First-principles data

Crystal & System & Functional & Remark & Core-level S 2p3/2 binding-energy shift (relative to S bonded to 4 F in gaseous SF4) [eV] & Final-state (screening) part of the S 2p3/2 shift (relative to S bonded to 4 F in gaseous SF4) [eV] \\
\hline
hydroxylated m-HfO2(-111) with terminal and bridging OH coverages of 2.3 and 2.3 nm⁻² & S atom (in F3S; bonded to 3 F, and to O of the surface) of reacted SF4 (split into F3S (on O) and F (on Hf)), adsorbate coverage of 0.76 per nm² & r2SCAN ΔSCF on r2SCAN+rVV10 geometries & not checked against measurements; other products may be lower; less sure, as electrons probably drifted into a level that the hole pulls down & -3.13 & -2.04 \\